Simulation summary

PBEsol predicts that half-Heusler MgLiAs has a bulk modulus B of 49 GPa.
HSEsol gives Ga8P7As (P3m1) a calculated band gap Eg of 1.76 eV.
PBEsol gives tetragonal PdAg (P4/nmm) (2/2 superlattice) an e-ph resistivity at 300 K (I ∥ ab) of 3.880 μΩ·cm, a phonon-induced electrical resistivity in the c direction at 300 K of 4.426 μΩ·cm, an electron-phonon interaction constant lambda of 0.140 and a 300 K electron mean free path of 26.63 nm.
PBEsol predicts that monoclinic InCuBeSe3 (Cm) has a G_VRH of 29.07 GPa, a VRH-averaged elastic modulus E of 76.17 GPa, a Poisson's ratio from the Hill-averaged bulk and shear moduli of 0.310, a longitudinal wave speed cL in a polycrystal of 4.393 km/s and a polycrystalline transverse sound velocity of 2.305 km/s.